Simulation summary

- (100) germanium with a 2×1 dimer reconstruction and every dimer atom singly Cl-terminated, etch step (*Ge)2(*GeCl)GeCl + HF(g) → (*Ge)2GeClF + *GeHCl (HF breaking the Ge-Ge dimer bond), 1.28 nm² surface cell: transition-state theory on HSE06-D3(BJ)//r2SCAN+rVV10 with a ωB97M-V cluster correction (remark: r2SCAN+rVV10 missed its lab check on barriers) log₁₀ of the surface reaction rate constant k (s⁻¹) from the adsorbed state at 25 °C -14.3, log₁₀ of the surface reaction rate constant k (s⁻¹) from the adsorbed state at 250 °C -2.8
- metathesis reaction MoO2Cl2 + BBr3 → MoO2BrCl + BBr2Cl in the gas phase: ωB97M-V//ωB97X-D3(BJ) Eckart κ(T) for the highest transition state at T = 100 °C 1, Eckart κ(T) for the highest transition state at T = 200 °C 1, Eckart κ(T) for the highest transition state at T = 300 °C 1, Eckart κ(T) for the highest transition state at T = 400 °C 1
- Ir(111)-(2×2) with 0.25 ML of O in fcc sites, C atom (bonded to H, 2 C and Ir, and to Ir of the surface) of intact adsorbed (1,5-cyclooctadiene)(ethylcyclopentadienyl)iridium, at a coverage of 0.98/nm²: RPBE ΔSCF on r2SCAN+rVV10 geometries (remark: its lab check passed, but had no case like this) BE(C 1s) relative to the Fermi edge with single-line experimental calibration 284.88 eV
- bare In0.5Ga0.5As(110), recoil ejection of Ga from the surface, kick along the outward normal to the Ga atom, which has 3 Ga-As bonds to the surface and lies 0.84 Å below the highest atom, 1.46 nm² cell at 0 K: HSE06 on r2SCAN geometries (remark: not checked against measurements) E_removal (neutral Ga to infinite separation, unrelaxed) 5.82 eV
- clean (10-10)-oriented slab of wurtzite ZnO, ligand transfer O* + PF5 → O-PF4* + F*, which hands F to a top Zn atom (originally bonded to 3 O), 1.34 nm² surface cell: r2SCAN+rVV10 F-Zn separation at the saddle point (bond formed in the reaction) 2.19 Å, P-O separation at the saddle point (bond formed in the reaction) 1.60 Å, phosphorus-fluorine distance in the transition-state geometry, for the bond that breaks 2.39 Å, ω_imag at the TS, lower bound on its absolute value 123 1/cm
- splitting of surface-bound TaCl5 into adsorbed TaCl4 and one chlorine adatom on the aluminum-terminated (110) face of Al3Ta precovered with 4.3 iodine atoms per square nanometer, surface cell area 1.4 nm²: r2SCAN+rVV10//rev-vdW-DF2 (remark: the same calculation in rev-vdW-DF2 missed its lab check on clean surfaces' barriers; any barrier to entering the layer is left out) E_a,app (from the gas-phase reactant) -0.21 eV
- bare InP (110) substrate, C atom (bonded to H, N and C; one of 2 alike) of intact adsorbed pyridine, at a coverage of 0.68/nm²: r2SCAN on r2SCAN+rVV10 geometries Bader charge on C in the ground state 0.60 e
- α-cristobalite SiO2(101) with 4.9 single silanols per nm², reaction O-AlMe2* + O3 → O-AlMe(OOOMe)* (oxidant's insertion; following O-H* + AlMe3 → O-AlMe2* + CH4; the grafted Al is bonded to one O and one OH of the surface), 1.63 nm² cell: r2SCAN+rVV10 d_Al-O (new bond, final state) 1.83 Å, d_C-O (new bond, final state) 1.45 Å
- H_O in a-InSnO (In:Sn = 1:1), site-averaged value: DD-PBE0 (remark: a learned potential made the glass; not checked against measurements) ΔE per H for filling the vacancy from H2(g), q = 0 (empty) → +1 (filled), E_F = E_CBM (negative = favorable) -0.04 eV, ΔE per H for filling the vacancy from H2(g), q = +2 (empty) → +1 (filled), E_F = E_CBM (negative = favorable) -0.57 eV
- bond-breaking step SiH4* → SiH3* + H* on iodine-precovered molybdenum (321), 6.3 I nm⁻², surface cell area 1.11 nm²: optB88-vdW//rev-vdW-DF2 (remark: the same calculation in rev-vdW-DF2 missed its lab check on clean surfaces' barriers; the clean surface's value is doubtful) ΔE_TS relative to the clean surface (gas-phase reference for both) 1.15 eV
- hydroxyl-covered (0001) face of alpha-Al2O3 with 15.3 bridged OH groups/nm², band of the antisymmetric C-H stretch of CH2 bonded to C and Si (mixed with the antisymmetric C-H stretch of CH3 bonded to C; one mode per cell) at the reacting site after the step O-H* + Si(nPr)Cl3 → O-Si(nPr)Cl2* + HCl, cell area 1.4 nm²: r2SCAN+rVV10 (remark: the product may have lower forms) average length of the stretching bonds 1.095 Å, Cartesian IFC between the bonded atoms in the bond direction 29.5 eV/Å², relative weight of the specified vibration in the band 61 %
- slab model of the orthorhombic Pca21 ZrO2 (101) surface (free-standing, 8 cation layers), polar axis: c, cell area: 37 Å², positive face: N replaces O, negative face: H⁺ added, 1 of each per cell: r2SCAN+rVV10 (remark: not checked against measurements; the bare film is only metastable) per-pair energy of placing charges on the bare film's surfaces by reaction with NH3 and elimination of H2O (negative means energetically favourable) 0.032 eV
- amorphous oxide with a metal composition of In:Ga:Zn = 5:1:3, O atom (bonded to 2 In and 1 Zn; to 2 In and 2 Zn without the defect; 2.92 Å from the defect) at an O vacancy (charge 0; the missing O was bonded to 1 In, 1 Ga and 1 Zn; nearest metals Ga at 1.4 Å, Zn at 1.6 Å, In at 2.1 Å, Zn at 3.3 Å and Zn at 3.4 Å): HSE06 on r2SCAN geometries (remark: such values missed their lab check; a learned potential made the glass) ¹⁷O NMR quadrupolar coupling parameter C_Q 4.97 MHz
- In-Zn-O in the amorphous phase (In:Zn at. ratio 2:1), In atom (bonded to 6 O at 2.12 to 2.22 Å), defect-free, melt-quenched sample 4: r2SCAN with semicore states (remark: such values missed their lab check, which had only other elements; a learned potential made the glass) C_Q(¹¹⁵In) 158 MHz
- Ge adatom on free-standing monolayer 2H-MoSe2: hybrid DFT (HSE06) (remark: such values missed their lab check) (+1/+2) double donor level above the valence band 0.23 eV, (+1/+2) double donor level below the conduction band 1.75 eV, defect level ε(+2/+1) with respect to the vacuum level -5.50 eV, (0/+1) donor level above the valence band 0.86 eV, (0/+1) donor level below the conduction band 1.12 eV, defect level ε(+1/0) with respect to the vacuum level -4.86 eV
- Ga-Zn-O in the amorphous phase (Ga:Zn at. ratio 1:5), Zn atom (bonded to 4 O; 3.12 Å from the defect) at interstitial H (charge -1; as H on metal; nearest metals Zn at 1.6 Å, Ga at 2.6 Å, Zn at 2.7 Å, Zn at 3.0 Å and Ga at 3.0 Å): DFT (r2SCAN) (remark: such values missed their lab check; a learned potential made the glass; usually not the lowest form at this charge; includes a lasting rearrangement of the glass) ⁶⁷Zn quadrupolar coupling constant C_Q 20.5 MHz, asymmetry parameter η of the electric field gradient tensor 0.36
- ordered Hf0.5Zr0.5O2 [Pc, #7], yttrium–strontium complex (Y(Hf)–Sr(Hf)), polar orthorhombic phase, Hf and Zr in alternate (001) planes, charge 0, spin 1/2, about C1 symmetry, nucleus: O with 2 Zr at 2.11 to 2.13 Å, 1 O at 2.30 Å and 1 Sr at 2.45 Å, with the most spin: DD-PBE0 on HSE06 geometries (remark: a lower, rearranged state exists) ¹⁷O hyperfine coupling (A_xx + A_yy + A_zz)/3 -46.9 MHz, axial component of the ¹⁷O hyperfine tensor, (A∥ − A_iso)/2 -103 MHz, quadrupolar coupling constant χ of oxygen-17 -11.3 MHz, spin-up minus spin-down electron count in the atom's Voronoi cell 0.667 electrons
- cleavage of the Si-N bond in SiF3-N(SiH3)2 (a Si3N4 model cluster) by aqueous F⁻, no extra explicit H2O, [etchant] = 1 M, associative mechanism: ωB97M-V/SMD//B3LYP-D4 (remark: this method missed its lab check; the change with temperature is unreliable; rough, as its top isn't a saddle; with so few waters the barrier may be far off; ωB97M-V's Si-N barriers are far below those from measured etch rates) overall free-energy barrier ΔG‡ (80 °C, largest climb from the reactants or any earlier minimum) 163.8 kJ/mol, log10(k_Eyring/s⁻¹) per bond at 80 °C with 1 mol/L etchant -11.4
- bixbyite In2O3 [Ia-3, #206], cobalt substituting for indium, on In bonded to 6 O at 2.18 Å on average, magnetization 3 μB per cell at charge +1 and 4 μB per cell at charge 0, not the lowest-energy form at charge +1: DD-r2SCAN (remark: such values missed their lab check) reorganization energy in charge state +1, from the optimized geometry of charge state 0 0.67 eV, Huang–Rhys factor in charge state +1, starting from the geometry of charge state 0 18, 1D effective phonon energy ħΩ, charge +1, +1/0 CCD 31 meV, reorganization energy in charge state 0, from the optimized geometry of charge state +1 1.03 eV, Huang–Rhys factor in charge state 0, starting from the geometry of charge state +1 30, 1D effective phonon energy ħΩ, charge 0, +1/0 CCD 31 meV
- interstitial H in amorphous In-Al oxide (In:Al = 2:1), mean over sites, Fermi level at the conduction band minimum, against ½H2: DFT (r2SCAN) (remark: a learned potential made the glass; not checked against measurements; some of its traps are shallow in r2SCAN, and may ionise in a larger cell) E^f (q = -1) 0.65 eV
- NH3-mediated aqueous Si–N bond hydrolysis in the Si(OSiH3)3-NHSiH3 cluster model of SiO_xN_y, 3 added explicit waters, c(etchant) = 1 mol/L, along the associative path: ωB97M-V/C-PCM//B3LYP-D4 (remark: this method missed its lab check; in ωB97M-V/SMD it lies below a neighboring minimum, so is no barrier from that side) ΔG‡(TS2, H transfer) measured from the separated reactants at 25 °C 55.6 kJ/mol
- HfO2:(Y,V) in the polar Pca2₁ phase, on 6.25% and 6.25% of cation sites respectively, at zero stress, single quasirandom Hf28Y2V2O64 supercell without domain walls, tensor axes: 1 long axis, 3 along P (P = 0 in fluorite): DFT (PBEsol) (remark: not checked against measurements) stiffness tensor element c44 77 GPa, stiffness tensor element c55 67 GPa, stiffness tensor element c66 95 GPa
- amorphous TiO2, reaction Ti-O + H2S → Ti-SH + H-O of one molecule with one Ti-O bond, mean over 3 typical bonds: r2SCAN on r2SCAN+rVV10 geometries (remark: the same calculation in r2SCAN+rVV10 missed its lab check on reaction energies; a learned potential made the glass; the search is unsure in glasses with a metal; many such bonds gave no path; at some sites the attacked bond doesn't fully break; at some sites it includes a lasting rearrangement of the glass) reaction energy relative to the gas-phase molecule and the pristine glass (negative = exothermic) 2.46 eV
- molybdenum carbide Mo2C [Pbcn, #60], indium substituting for molybdenum: optB86b-vdW on r2SCAN geometries (remark: not checked against measurements) solution energy of In relative to bulk In and bulk Mo 2.80 eV
- monoclinic HfO2 (-111) surface after fluorination (18.3 × 10¹⁴ F atoms/cm²), surface F atom (bonded to 2 Hf; 3.1 Å below the adsorbate-free surface's top heavy atom) beside intact adsorbed MgCp2, at a coverage of 0.76/nm²: PBEsol ΔSCF on r2SCAN+rVV10 geometries (remark: its lab check passed, but had no case like this; the surface is metastable, as it has a lower form; partly dissociated, with a bond stretched by over 18%; a bond of the surface opens) F 1s core-level binding energy (CLBE, from the surface's pre-adsorption vacuum level, aligned to one measured peak) 693.15 eV
- amorphous oxide with a metal composition of In:Ga:Zn = 3:1:1, O atom (bonded to 2 In and 1 Ga; 1.89 Å from the defect) at interstitial H (charge -1; as a hydroxyl; nearest metals Zn at 2.4 Å, In at 2.6 Å, Ga at 2.6 Å, In at 2.7 Å and In at 2.9 Å): DFT (r2SCAN) (remark: not checked against measurements; a learned potential made the glass; metals trap two of the electrons, and in HSE06 such forms are almost never as stable as charge +1; includes a lasting rearrangement of the glass; without the cell's charged background, about 0.2 eV higher per unit of positive charge; with the core hole its sign may differ) O 1s binding energy shift without final-state effects, relative to the O average in the defect-free film 0.24 eV, initial-state O 1s core-level binding energy shift relative to the same atom in the defect-free structure 0.36 eV
- 4H-SiC [P6_3mc, #186], calcium substituting for carbon, 4H, h-site C, charge +3, 1 unpaired electron, Ca off-site, no free-carrier scattering, direction-averaged: PBEsol (partly with r2SCAN force constants) + T-matrix and Boltzmann transport (remark: the same calculation in r2SCAN missed its lab check on dopants that give free carriers; the defect's scattering is probably a little low; leaves out scattering by the defect's spin or reorientation; may not be converged in the phonon mesh; rough, as its electronic state depends on the k-points) lattice thermal conductivity at 300 K for a defect concentration of 1 × 10¹⁷ cm⁻³ 422 W m⁻¹ K⁻¹, k_L (300 K, defect conc. 1e18 cm⁻³) 399 W m⁻¹ K⁻¹, lattice thermal conductivity (LTC) with 1 × 10^19 defects/cm^3 at T = 300 K 292 W m⁻¹ K⁻¹, phonon thermal conductivity at 300 K and a defect density of 1 × 10²⁰ cm⁻³ 128 W m⁻¹ K⁻¹
- ordered Mg0.5Zn0.5Se [P-4m2, #115], zirconium substituting for magnesium, alloy with an ordered atomic arrangement: G₀W₀@r2SCAN + r2SCAN+rVV10 relaxation energies (remark: less sure for a partly filled d or f shell; the host's gap may be too narrow; not converged with the cell's size; not checked against measurements) (+1/+2) double donor level above the valence band 1.95 eV
- A-La2O3, carbon substituting for lanthanum, total magnetic moment 0 μB for q = -1 and 1 μB for q = -2, metastable configuration at q = -1: hybrid DFT (HSE06) (remark: it has rearranged away from the named sites; one charge is never the lowest (negative U); the same atoms are lower as another defect; from an extrapolated curve; such values missed their lab check) reorganization energy in charge state -2, from the optimized geometry of charge state -1 1.18 eV, Huang–Rhys factor in charge state -2, starting from the geometry of charge state -1 35
- Sc-substituted InGaZnO4 (R3m, 11.1% of the In sublattice, 1.4×10²¹ cm⁻³), gallium and zinc occupying different crystal layers, neutral dopant superlattice, r2SCAN cell parameters of the undoped host, SOC excluded: HSE06 on r2SCAN geometries (remark: not checked against measurements) mean height above the valence-band top of the Sc d level resonant with the conduction band 6.59 eV, lower edge of the Sc d level in the conduction band relative to the VBM 6.34 eV, top of the Sc-derived d level resonant in the conduction band, referenced to E_v 6.95 eV, fractional occupancy f of the Sc d resonance in the conduction band 0.0 %, weight on the Sc site of the Sc d level in the CB 55 %
- a-SiOCN (11 at.% H, Si40O40N18C10H14 supercell), reaction Si-C + HCl → Si-Cl + H-C of one molecule with one Si-C bond, at one 2.02 Å bond picked as typical, with the attacked Si bonded to 2 O and 2 C, and the leaving C to 4 Si at angles of 100°, 110° and 122° to the bond, with the molecule beside it, before it reacts: r2SCAN+rVV10 (remark: the glass is a bond-switching model) r(Si_attacked–C_leaving) 2.00 Å, r(Si_attacked–Cl_molecule) 3.87 Å, distance between the attacking molecule's chlorine and the transferring hydrogen 1.39 Å, distance d(C–H) between the leaving and transferred atoms 3.75 Å
- dimerized Si(100) slab (2×1 reconstruction, one terminal H per dimer atom), band of the bend of CH bonded to two C and Hf (mixed with the C-C stretch of CH bonded to two C and Hf; the 4th highest in wavenumber of 6 such; 2 modes per cell) at the reacting site after the step Si-H* + Hf(MeCp)2Me(OMe) → Si-Hf(MeCp)2(OMe)* + CH4, cell area 1.2 nm²: rev-vdW-DF2 (remark: the product may have lower forms) intensity-weighted mean harmonic frequency 927 1/cm